DFT results

C4H12N18O4Zn (P2_1/c, No. 14); HSE06; calculated band-gap energy 4.84 eV
SrLaAgS3 (Pnma); r2SCAN+rVV10 shifted to the HSE06 gap; calculated optical absorption onset relative to Eg 0.17 eV; threshold energy for direct absorption of 10 per micrometer 3.52 eV; direct-transition absorption coefficient α(589 nm) 0.00 per μm; maximum theoretical PV efficiency for a 0.5-micrometer-thick absorber (direct absorption only) 8.5 %
AlGa4Ba2Ge3 (P-4m2, No. 115); r2SCAN; number of 5p electrons per barium atom in filled states 5.9; band center ε_5p − EF of occupied Ba states -14.19 eV; number of 4s electrons per gallium atom in filled states 1.2; band center ε_4s − EF of occupied Ga states -6.53 eV; number of 4p electrons per gallium atom in filled states 2.2; band center ε_4p − EF of occupied Ga states -3.93 eV
TlMnAuS2 (Cmme); r2SCAN; average volume per atom 23.4 Å³/atom
AlCoF6 (P-1, No. 2); r2SCAN+U shifted to the HSE06 gap; n(589 nm) at 56° from the b axis 1.54; n (λ = 589 nm, E at 31° to c) 1.57; n(589 nm) at 35° from the b axis 1.57
MgCu2Ag (Pmmn); r2SCAN; number of 3d electrons per copper atom in filled states 9.8; band center ε_3d − EF of occupied Cu states -2.89 eV; number of 4d electrons per silver atom in filled states 9.9; band center ε_4d − EF of occupied Ag states -5.53 eV
C18H48Si4Sn (R3, No. 146); r2SCAN+rVV10; effective mass of electrons 0.97 m0
Ga3Rh2Zr2 (C2/m, No. 12); r2SCAN; plasma frequency ωp 4.14 eV; RMS Fermi velocity 4.74 ×10⁵ m/s; ρ0λ product 15.3 ×10⁻¹⁶ Ω m²; ωp,min 2.67 eV; ħω_p (max) 4.74 eV; ρ × λ (best axis) 11.2 ×10⁻¹⁶ Ω m²
G-Ce2Si2O7; r2SCAN+U; number of 2p electrons per oxygen atom in filled states 5.0; occupied O 2p band centre relative to the VBM -4.86 eV
In4IrRhY2 (Amm2, No. 38); r2SCAN; G-modulus 32.6 GPa; E 88.3 GPa; Poisson ratio 0.35; theoretical density 8.90 g/cm³; incompressibility K 99.3 GPa; universal anisotropy factor AU 2.0
Al3Ga3Ti2 (Pmmm, No. 47); r2SCAN; average volume per atom 15.3 Å³/atom
Ba5Fe4S11 (Pmn21); r2SCAN+rVV10; B/G 2.62; compressional wave velocity 3.92 km/s; transverse acoustic velocity 1.97 km/s; Debye-averaged speed of sound 2.21 km/s; Debye temperature TD 223 K; minimum lattice thermal conductivity 0.50 W/mK
CrCl3 (C2/m); r2SCAN+U+rVV10; number of 3d electrons per chromium atom in filled states 4.5; occupied Cr 3d band centre relative to the VBM -2.23 eV; number of 3p electrons per chlorine atom in filled states 5.4; occupied Cl 3p band centre relative to the VBM -2.28 eV
Au5NiMg6 (Cmmm, No. 65); r2SCAN; σ_abs/V for a small spherical nanoparticle in water at λ = 400–700 nm 10 μm²/μm³; σ_abs/V for a small spherical nanoparticle in water at λ = 700–1350 nm 2.8 μm²/μm³
SnIrY (P-62m, No. 189); r2SCAN; elastic tensor component C11 197 GPa; elastic tensor component C12 88.8 GPa; elastic tensor component C13 115 GPa; elastic tensor component C33 138 GPa; elastic tensor component C44 60.8 GPa
ZnFe6Sc12 (Im-3, No. 204); r2SCAN; enthalpy of formation 0.00 eV/atom